{"compound": "(0001) surface of β-Si3N4 bearing 6.0 NH2 and 6.0 NH per nm², after 0.7 NH2 per nm² were replaced by F", "system": "lateral cell area of 1.50 nm²", "method": "r2SCAN+rVV10", "mean Bader charge of added F bonded to 1 Si [e]": -0.89, "r(F-Si), average bond length for added F atoms bonded to 1 Si [Å]": 1.607}
{"compound": "GaN(0001) with every outermost Ga singly capped (OH:H2O = 3:1), following OH → Cl ligand exchange at 5.7 nm⁻²", "system": "lateral cell area of 1.05 nm²", "method": "r2SCAN+rVV10", "remark": "a rebuilt layer, which a real surface needn't reach; the polar slab has an unscreened field; the starting surface has a lower form", "mean Bader charge of added Cl bonded to 1 Ga [e]": -0.61, "r(Cl-Ga), average bond length for added Cl atoms bonded to 1 Ga [Å]": 2.177}
{"compound": "a rearranged form of bare β-Ga2O3(010), after adsorbing 7.3 HBr per nm²", "system": "1.37 nm² cell", "method": "r2SCAN+rVV10", "remark": "a rebuilt layer, which a real surface needn't reach", "mean Bader charge of added H bonded to 1 O [e]": 0.62, "r(H-O), average bond length for added H atoms bonded to 1 O [Å]": 0.977}
{"compound": "Si0.5Ge0.5(100)-(2×1) with one H per dimer atom, after substituting Cl for 6.5 H per nm²", "system": "lateral cell area of 1.23 nm²", "method": "r2SCAN+rVV10", "remark": "one random arrangement of the alloy", "mean Bader charge of added Cl bonded to 1 Si [e]": -0.75, "r(Cl-Si), average bond length for added Cl atoms bonded to 1 Si [Å]": 2.046}
{"compound": "initially clean monoclinic ZrO2(-111) with 1.5 O per nm² each replaced by 2 Br", "system": "lateral cell area of 1.33 nm²", "method": "r2SCAN+rVV10", "mean Bader charge of added Br bonded to 2 Zr [e]": -0.65, "r(Br-Zr), average bond length for added Br atoms bonded to 2 Zr [Å]": 2.839}
{"compound": "initially clean α-Al2O3(0001) surface after adsorption of 0.7 HF molecules per nm²", "system": "lateral cell area of 1.37 nm²", "method": "r2SCAN+rVV10", "mean Bader charge of added H bonded to 1 O [e]": 0.62, "r(H-O), average bond length for added H atoms bonded to 1 O [Å]": 0.970}
{"compound": "initially bare Ni(100), after adsorbing 1.0 S per nm²", "system": "0.96 nm² cell", "method": "r2SCAN+rVV10", "mean Bader charge of added S bonded to 4 Ni [e]": -0.60, "r(S-Ni), average bond length for added S atoms bonded to 4 Ni [Å]": 2.193}
{"compound": "HCl-adsorbed aminated monoclinic HfO2(001) (3.8 HCl/nm² on a surface with 3.8 bridging NH2/nm² and 3.8 bridging OH/nm²)", "system": "lateral cell area of 1.05 nm²", "method": "r2SCAN+rVV10", "remark": "a rebuilt layer, which a real surface needn't reach; the starting surface has a lower form", "mean Bader charge of added H bonded to 1 N [e]": 0.43, "r(H-N), average bond length for added H atoms bonded to 1 N [Å]": 1.021}
{"compound": "clean NiAl(110) surface after uptake of 8.7 N atoms/nm²", "system": "lateral cell area of 0.92 nm²", "method": "r2SCAN+rVV10", "remark": "a rebuilt layer, which a real surface needn't reach; r2SCAN+rVV10's magnetism here may be an artefact; this coverage is unstable against its neighbours, or a lower structure was missed", "mean Bader charge (added N bonded to 2 Al and 2 Ni, with at least one of those over 0.6 Å above it) [e]": -1.88, "mean N-Ni bond length (added N bonded to 2 Al and 2 Ni, with at least one of those over 0.6 Å above it) [Å]": 1.954, "mean N-Al bond length (added N bonded to 2 Al and 2 Ni, with at least one of those over 0.6 Å above it) [Å]": 1.854}
{"compound": "Si(111), with one H on each top Si atom, after replacing 2.6 H per nm² by Br", "system": "1.15 nm² cell", "method": "r2SCAN+rVV10", "mean Bader charge of added Br bonded to 1 Si [e]": -0.69, "r(Br-Si), average bond length for added Br atoms bonded to 1 Si [Å]": 2.252}
{"compound": "O-covered W(110) at a coverage of 28.3 O atoms/nm², starting from the clean surface", "system": "lateral cell area of 0.85 nm²", "method": "r2SCAN+rVV10", "remark": "a rebuilt layer, which a real surface needn't reach", "mean Bader charge of added O bonded to 2 W [e]": -1.07, "r(O-W), average bond length for added O atoms bonded to 2 W [Å]": 1.905}
{"compound": "initially clean bixbyite In2O3(111) with 4.5 adsorbed H atoms per nm²", "system": "lateral cell area of 1.78 nm²", "method": "r2SCAN+rVV10", "remark": "a rebuilt layer, which a real surface needn't reach; electrons probably enter the slab's conduction band, so it's sensitive to the cell and method", "mean Bader charge of added H bonded to 1 O [e]": 0.58, "r(H-O), average bond length for added H atoms bonded to 1 O [Å]": 0.965}
{"compound": "clean InP(110) surface after uptake of 16.3 Cl atoms/nm²", "system": "lateral cell area of 1.47 nm²", "method": "r2SCAN+rVV10", "remark": "a rebuilt layer, which a real surface needn't reach", "mean Bader charge of added Cl bonded to 1 P [e]": -0.55, "r(Cl-P), average bond length for added Cl atoms bonded to 1 P [Å]": 2.053}
{"compound": "S-covered Ir(111) at a coverage of 5.2 S atoms/nm², starting from the clean surface", "system": "lateral cell area of 0.76 nm²", "method": "r2SCAN+rVV10", "mean QTAIM charge of added sulfur bonded to 3 neighbouring Ir in an fcc hollow [e]": -0.26, "mean length of the bonds from added S in a face-centred cubic (fcc) hollow to its 3 Ir neighbours [Å]": 2.303}
{"compound": "initially bare Ge(100), with buckled dimers (p(2×2)), after adsorbing 9.4 N per nm²", "system": "1.28 nm² cell", "method": "r2SCAN+rVV10", "remark": "a rebuilt layer, which a real surface needn't reach", "mean atoms-in-molecules (AIM) charge on added N attached to 3 Ge and sitting more than 0.6 Å below the highest of them [e]": -1.56, "mean nitrogen–germanium bond length for added nitrogen that is 3-fold coordinated by germanium and sits over 0.6 Å below at least one of those atoms [Å]": 1.883}
{"compound": "Cl-covered Al(100) at a coverage of 18.9 Cl atoms/nm², starting from the clean surface", "system": "lateral cell area of 1.27 nm²", "method": "r2SCAN+rVV10", "remark": "a rebuilt layer, which a real surface needn't reach", "mean Bader charge of added Cl bonded to 1 Al [e]": -0.82, "r(Cl-Al), average bond length for added Cl atoms bonded to 1 Al [Å]": 2.111}
{"compound": "AlN(10-10), with one NH2 on each top Al and one H on each top N, after adsorbing 1.1 HF per nm²", "system": "lateral cell area of 0.93 nm²", "method": "r2SCAN+rVV10", "mean Bader charge of added H bonded to 1 N [e]": 0.36, "r(H-N), average bond length for added H atoms bonded to 1 N [Å]": 1.013}
{"compound": "O-covered Cu(110) at a coverage of 5.6 O atoms/nm², starting from the clean surface", "system": "lateral cell area of 0.72 nm²", "method": "r2SCAN+rVV10", "remark": "a rebuilt layer, which a real surface needn't reach", "mean Bader charge of added O bonded to 4 Cu [e]": -1.10, "r(O-Cu), average bond length for added O atoms bonded to 4 Cu [Å]": 1.916}
{"compound": "pristine rutile TiO2(110) after adsorption of 5.2 HBr/nm²", "system": "lateral cell area of 1.15 nm²", "method": "r2SCAN+rVV10", "remark": "sensitive to the slab's thickness", "mean Bader charge of added H bonded to 1 O [e]": 0.61, "r(H-O), average bond length for added H atoms bonded to 1 O [Å]": 0.978}
{"compound": "wurtzite ZnO(0001) hydroxylated with 5.6 bridging OH per nm², after substitution of 5.5 OH per nm² by Cl", "system": "lateral cell area of 1.08 nm²", "method": "r2SCAN+rVV10", "remark": "the polar slab has an unscreened field", "mean Bader charge of added Cl bonded to 2 Zn [e]": -0.63, "r(Cl-Zn), average bond length for added Cl atoms bonded to 2 Zn [Å]": 2.392}
{"compound": "initially clean, siloxane-terminated α-quartz SiO2(0001) surface after adsorption of 7.0 HF molecules per nm²", "system": "lateral cell area of 1.44 nm²", "method": "r2SCAN+rVV10", "remark": "a rebuilt layer, which a real surface needn't reach", "mean Bader charge of added F bonded to 1 Si [e]": -0.87, "r(F-Si), average bond length for added F atoms bonded to 1 Si [Å]": 1.580}
{"compound": "H-covered Mo(110) at a coverage of 21.5 H atoms/nm², starting from the clean surface", "system": "lateral cell area of 0.84 nm²", "method": "r2SCAN+rVV10", "mean Bader charge of added H bonded to 2 Mo [e]": -0.36, "r(H-Mo), average bond length for added H atoms bonded to 2 Mo [Å]": 1.873}
{"compound": "Cl-covered Ru(0001) at a coverage of 4.0 Cl atoms/nm², starting from the clean surface", "system": "lateral cell area of 0.76 nm²", "method": "r2SCAN+rVV10", "mean QTAIM charge of added chlorine bonded to 3 neighbouring Ru in an fcc hollow [e]": -0.49, "mean length of the bonds from added Cl in a face-centred cubic (fcc) hollow to its 3 Ru neighbours [Å]": 2.482}
{"compound": "fluorinated (110) face of rutile-phase SnO2 carrying 4.7 terminal and 4.7 bridging fluorine atoms per square nanometer, after exchange of 2.3 oxygen atoms per square nanometer for 2 F apiece", "system": "lateral cell area of 1.29 nm²", "method": "r2SCAN+rVV10", "remark": "a rebuilt layer, which a real surface needn't reach; sensitive to the slab's thickness", "mean Bader charge of added F bonded to 1 Sn [e]": -0.68, "r(F-Sn), average bond length for added F atoms bonded to 1 Sn [Å]": 1.886}
{"compound": "initially bare RuAl(110), after adsorbing 8.0 S per nm²", "system": "1.00 nm² cell", "method": "r2SCAN+rVV10", "remark": "r2SCAN+rVV10's magnetism here may be an artefact", "mean Bader charge (added S bonded to 1 Al and 2 Ru) [e]": -0.72, "mean S-Ru bond length (added S bonded to 1 Al and 2 Ru) [Å]": 2.316, "mean S-Al bond length (added S bonded to 1 Al and 2 Ru) [Å]": 2.347}